Cu₄InY (No. 216)
functional: the RPA on formation and cohesion (on r2SCAN's orbitals)
RPA cohesive energy: 3.62 eV/atom

chalcopyrite MgP₂Si
functional: the RPA on formation and cohesion (on r2SCAN's orbitals)
RPA cohesive energy: 3.67 eV/atom
ACFDT-RPA formation energy: -0.54 eV/atom

AlAsO₄ (No. 82)
functional: the RPA on formation and cohesion (on r2SCAN's orbitals)
RPA cohesive energy: 4.92 eV/atom

SrCaMgAs2 (Cmc21)
functional: the RPA on formation and cohesion (on r2SCAN's orbitals)
RPA cohesive energy: 3.26 eV/atom
ACFDT-RPA formation energy: -1.24 eV/atom

Co₃MgO₆ (No. 12)
functional: the RPA on formation and cohesion (on r2SCAN's orbitals)
RPA cohesive energy: 4.37 eV/atom

Au₂Bi₃ (No. 194)
functional: the RPA on formation and cohesion (on r2SCAN's orbitals)
RPA cohesive energy: 2.80 eV/atom
ACFDT-RPA formation energy: 0.02 eV/atom

B₃Ir (No. 194)
functional: the RPA on formation and cohesion (on r2SCAN's orbitals)
RPA cohesive energy: 5.98 eV/atom
ACFDT-RPA formation energy: 0.026 eV/atom

Be2Si2AsP3 (C2)
functional: the RPA on formation and cohesion (on r2SCAN's orbitals)
RPA cohesive energy: 3.96 eV/atom

BBaS₃ (No. 1)
functional: the RPA on formation and cohesion (on r2SCAN's orbitals)
RPA cohesive energy: 4.41 eV/atom
ACFDT-RPA formation energy: -1.29 eV/atom

B31 NiSi
functional: the RPA on formation and cohesion (on r2SCAN's orbitals)
RPA cohesive energy: 4.75 eV/atom
ACFDT-RPA formation energy: -0.385 eV/atom
expt.: formation enthalpy = -85.3 kJ/mol (298 K)

rock-salt ScSe (No. 225)
functional: the RPA on formation and cohesion (on r2SCAN's orbitals)
RPA cohesive energy: 4.90 eV/atom
ACFDT-RPA formation energy: -1.75 eV/atom

F₆PbSi (No. 166)
functional: the RPA on formation and cohesion (on r2SCAN's orbitals)
RPA cohesive energy: 4.55 eV/atom
ACFDT-RPA formation energy: -3.07 eV/atom

Ta3GaC2 (P63/mmc)
functional: the RPA on formation and cohesion (on r2SCAN's orbitals)
RPA cohesive energy: 7.53 eV/atom
ACFDT-RPA formation energy: -0.67 eV/atom

rutile O₂Os
functional: the RPA on formation and cohesion (on r2SCAN's orbitals)
RPA cohesive energy: 5.47 eV/atom
ACFDT-RPA formation energy: -0.94 eV/atom
expt.: cohesive energy = 5.47 eV per atom (heats of formation), formation enthalpy = -294.55 kJ/mol, or -1.0176 eV/atom (298 K)

Al₆AuSr (No. 123)
functional: the RPA on formation and cohesion (on r2SCAN's orbitals)
RPA cohesive energy: 3.36 eV/atom
ACFDT-RPA formation energy: -0.339 eV/atom

BiPd (No. 194)
functional: the RPA on formation and cohesion (on r2SCAN's orbitals)
RPA cohesive energy: 3.38 eV/atom
ACFDT-RPA formation energy: -0.332 eV/atom

Li2IrSn (F-43m)
functional: the RPA on formation and cohesion (on r2SCAN's orbitals)
RPA cohesive energy: 3.77 eV/atom

CHCl3 (Pnma)
functional: the RPA on formation and cohesion (on r2SCAN's orbitals)
RPA cohesive energy: 2.88 eV/atom
ACFDT-RPA formation energy: -0.30 eV/atom

As₂In₂Te₅ (No. 164)
functional: the RPA on formation and cohesion (on r2SCAN's orbitals)
RPA cohesive energy: 2.51 eV/atom

CuHf₂Pt₃ (No. 99)
functional: the RPA on formation and cohesion (on r2SCAN's orbitals)
RPA cohesive energy: 6.40 eV/atom
ACFDT-RPA formation energy: -0.956 eV/atom

3R-CuO₂Y
functional: the RPA on formation and cohesion (on r2SCAN's orbitals)
RPA cohesive energy: 5.76 eV/atom
ACFDT-RPA formation energy: -2.65 eV/atom

Mg₅Se₄Te (No. 71)
functional: the RPA on formation and cohesion (on r2SCAN's orbitals)
RPA cohesive energy: 3.26 eV/atom
ACFDT-RPA formation energy: -1.41 eV/atom

ZrBe3 (Pmmn)
functional: the RPA on formation and cohesion (on r2SCAN's orbitals)
RPA cohesive energy: 4.07 eV/atom

CaMgF4 (C2/c)
functional: the RPA on formation and cohesion (on r2SCAN's orbitals)
RPA cohesive energy: 4.94 eV/atom
ACFDT-RPA formation energy: -3.97 eV/atom

alpha-AlF₃ (No. 167)
functional: the RPA on formation and cohesion (on r2SCAN's orbitals)
RPA cohesive energy: 5.20 eV/atom
ACFDT-RPA formation energy: -3.85 eV/atom
expt.: cohesive energy = 510 kcal/mol, or 5.53 eV per atom (298 K), formation enthalpy = -1504 kJ/mol (298 K)

Ti3CuO (Cmcm)
functional: the RPA on formation and cohesion (on r2SCAN's orbitals)
RPA cohesive energy: 5.09 eV/atom

AgMg₂Pd (No. 123)
functional: the RPA on formation and cohesion (on r2SCAN's orbitals)
RPA cohesive energy: 2.73 eV/atom
ACFDT-RPA formation energy: -0.46 eV/atom

BaFS (No. 12)
functional: the RPA on formation and cohesion (on r2SCAN's orbitals)
RPA cohesive energy: 4.68 eV/atom
ACFDT-RPA formation energy: -2.93 eV/atom

BaCd (No. 221)
functional: the RPA on formation and cohesion (on r2SCAN's orbitals)
RPA cohesive energy: 1.72 eV/atom
ACFDT-RPA formation energy: -0.311 eV/atom

B2 FeRh (No. 221)
functional: the RPA on formation and cohesion (on r2SCAN's orbitals)
RPA cohesive energy: 5.17 eV/atom
ACFDT-RPA formation energy: -0.24 eV/atom

cubic BaSnO3 (Pm-3m)
functional: the RPA on formation and cohesion (on r2SCAN's orbitals)
RPA cohesive energy: 5.03 eV/atom

Ba₂Nb₅O₉ (No. 123)
functional: the RPA on formation and cohesion (on r2SCAN's orbitals)
RPA cohesive energy: 6.54 eV/atom
ACFDT-RPA formation energy: -2.76 eV/atom